Calculated properties

At the r2SCAN level, Y$_{4}$PtS$_{2}$(011) surface in Cmcm, orthorhombic shows a vacuum work function of 2.73 eV.
At the r²SCAN+rVV10 level, a neutral Ag vacancy in Ag2PbHgTeSe3 in Cm shows a vacancy-induced change in total magnetic moment of 0.00 μ_B.
According to r²SCAN+rVV10, CaRhCu in Pnma has a shear modulus of 28 GPa and a Young's modulus of elasticity of 77 GPa.
At the r2SCAN level, CaZn$_{2}$Ga(102) surface in Pnma, orthorhombic shows a vacuum work function of 2.96 eV.